DFT results

AlH2–N(CH3)2 bond cleavage in adsorbed AlH2(N(CH3)2), leaving AlH2* and N(CH3)2*, on the Al/Ru-terminated (110) surface of RuAl | r2SCAN+rVV10//rev-vdW-DF2 (remark: this method puts whole depositions too far uphill; the slab's lower magnetic state isn't used) | reaction energy for separately adsorbed reactants and products: 0.97 eV
interstitial H in non-crystalline Ga-Sn oxide of metal ratio Ga:Sn = 1:1, charge -1, as a hydroxyl whose O is bonded to Ga at 1.87 Å, Sn at 2.13 Å, with the next O 1.52 Å from H | r2SCAN (remark: a learned potential made the glass; this method's wavenumbers just missed their lab check) | O-H stretching vibration wavenumber without anharmonic correction: 2636 1/cm | O-H bond length: 1.023 Å | Bader charge of H: 0.65 e
wurtzite GaN with Ca on 8.33% of the cation sites and Si on 8.33% of the cation sites, (0001) film at +2% biaxial strain, one quasi-random Ga40Ca4Si4N48 cell, uniform polarization reversal through the layered hexagonal structure | r2SCAN+rVV10 | volume per cation site at the transition state: 22.20 Å3 | ratio of lattice constants c/a at the transition state: 1.473 | calculated energy band gap (at the transition state): 1.9 eV
the gas-phase dissociation PH2(NiPr2)⁺ → PH(NiPr2)⁺ + H | ωB97M-V//ωB97X-D3(BJ) (remark: not checked against measurements; the ion is at best metastable) | dissociation energy at 0 K: 1.94 eV